DFT results

amorphous SiO2 with 4.1 OH per nm², C atom (in a molecule with no bond to the surface; bonded to 2 H, C and Ru; one of 2 alike) of intact adsorbed (2,4-dimethylpentadienyl)(ethylcyclopentadienyl)ruthenium, coverage 0.69 per nm²; r²SCAN+rVV10 (remark: one small patch, and a learned potential made the glass; the surface is metastable, as it has a lower form); smallest bond length d(C–H) 1.08 Å; longest C–H bond length 1.09 Å; C–C bond length 1.43 Å; internuclear distance of the carbon-ruthenium bond 2.18 Å; height along the surface normal, measured from the adsorbate-free slab's topmost heavy atom 2.2 Å